Computed values

Formula & System & Functional & Remark & Core-level Hf 4f7/2 binding-energy shift (relative to the substrate's own line) [eV] \\
\hline
hydroxylated monoclinic HfO2(001), with 7.6 bridging OH per nm² & Hf atom (in C4H13HfN2O; bonded to 2 N and O, and to 3 O of the surface) of the adsorbed product of the step O-Hf(NMe2)3* + H2O → O-Hf(NMe2)2(OH)* + HNMe2 (earlier: Hf(NMe2)4 binds at O-H and loses NMe2 as HNMe2), coverage 0.95 per nm² & PBEsol ΔSCF on r2SCAN+rVV10 geometries & its lab check passed, but had no case like this; the product may have lower forms; less sure for a transition metal in a compound & -0.59 \\